Within HSE06 hybrid DFT, Lu3In3Te2Se4 (P1) is found to have an average nearest-neighbor distance around Te (CN = 3) of 3.075 Å.

ordered Sc2Se1.5Te1.25S0.25 (Pm) was studied in HSE06+D3, where its average nearest-neighbor distance around Te (CN = 3) equals 2.894 Å and its average nearest-neighbor distance around S (CN = 3) equals 2.493 Å.

Within r2SCAN+D3(BJ), Mo3Te2Se4 (Cm) is found to have an average nearest-neighbor distance around Te (CN = 3) of 2.707 Å.

Sn2NbZrTe2Se6 (Pm) was studied in r2SCAN+D3(BJ), where its average nearest-neighbor distance around Te (CN = 3) equals 2.915 Å and its average nearest-neighbor distance around Se (CN = 3) equals 2.703 Å.

Pt3TiS3Te5 (Cm) was studied in r2SCAN+D3(BJ), where its average nearest-neighbor distance around Te (CN = 3) equals 2.720 Å.

Mo4S2TeSe5 (Pm) was studied in r2SCAN+rVV10, where its average nearest-neighbor distance around Te (CN = 3) equals 2.699 Å and its average nearest-neighbor distance around Se (CN = 3) equals 2.531 Å.

Within HSE06+D3, ordered Bi2S0.5TeSe1.5 (Cm) is found to have an average nearest-neighbor distance around Te (CN = 3) of 3.101 Å and an average nearest-neighbor distance around Se (CN = 3) of 2.929 Å.

Within HSE06 hybrid DFT, Bi3Cs3S3TeSe2 (Cm) is found to have an average nearest-neighbor distance around Te (CN = 3) of 3.126 Å and an average nearest-neighbor distance around Se (CN = 3) of 2.957 Å.